DFT results

Formula  System  Theory  Remark  Result
w-Al0.67Sc0.33N(0001) capacitor (Mo(110) electrodes, shorted, V = 0)  8 cation planes thick, ordered alloy with zigzag chains of the rarer cation, bcc Mo strained to fit the film, single domain, with In in place of all the outermost cations at its top interface, polarized away from the top interface  RPBE on r2SCAN+rVV10 geometries  the same calculation in HSE06 missed its lab check; an interface reacted  n-type SBH (polarization away from the interface) 1.29 eV; E_C − E_F at the interface that the polarisation points towards 1.20 eV; Schottky barrier for holes Φ_Bp (P away from the contact) 1.57 eV; p-type SBH (polarization into the interface) 1.65 eV
MFM capacitor at V = 0 (film: Pca21 Hf0.5Zr0.5O2 (001), both electrodes: TiN (111) with Ti termination)  8 cation monolayers, ordered alloy, rock-salt TiN coherently strained to the film, ideal abrupt single-domain model, polarization with respect to cubic fluorite (Fm-3m), O-deficient top interface with 1/6 O missing per outermost cation, P away from the top interface  r2SCAN+rVV10  the same calculation in HSE06 missed its lab check; the film became distorted at an interface  E_C − E_F at the interface that the polarisation points towards 0.37 eV